DFT results

| compound | space group | theory | result |
|---|---|---|---|
| C5Ti4W | R-3m, No. 166 | Eliashberg theory (on r2SCAN's linear response, with PBEsol's spin-orbit correction) | linear specific heat coefficient γ_el (r2SCAN, incl. any SOC correction) 7.42 mJ/(mol K²); anisotropic Eliashberg Tc with the r2SCAN functional (incl. SOC correction, if any) 5.4 K; electron-phonon coupling constant λ 0.61; superconducting critical temperature T_c (isotropic Migdal–Eliashberg, r2SCAN, with any spin–orbit coupling correction) 3.8 K; r2SCAN Fermi-surface spread of the superconducting gap Δ_k, including any spin-orbit correction 107 %; defect-free London length λ_L calculated with r2SCAN, including the spin-orbit correction if any 63 nm |
| GaIn3P4 | I-42m, No. 121 | r2SCAN+rVV10 | mean atomic volume 24.0 Å^3/atom |